Computed values

r²SCAN gives Nb8Au [I4/mmm, no. 139] (biaxial ε∥ = -1%, (001) plane) a lattice parameter along the a axis of 9.642 angstrom, a unit cell dimension c of 3.440 angstrom, a calculated density of 9.764 g/cm³, a mean nearest-neighbor separation of 2.829 angstrom, a shortest Nb–neighbor distance in the first coordination shell of 2.809 angstrom and a maximum first-shell Nb–neighbour separation r_max of 3.440 angstrom.
PBEsol+DMFT predicts that Fe3Ni5 [R-3m] (+0.8% biaxial strain in the (0001) plane) has a largest persistent d-electron local moment in the paramagnet of 1.979 μB and an instantaneous d-shell moment (maximum over sites) of 2.455 μB.
r²SCAN gives Ni4CuAl3 [P4/mmm, no. 123] a ΔEf of -0.54 eV/atom.
PBEsol gives KCd2Hg2As3 [R-3m] a density of electronic states g(E) within roughly 0.2 eV on either side of the Fermi level of 0.062 states/eV per atom.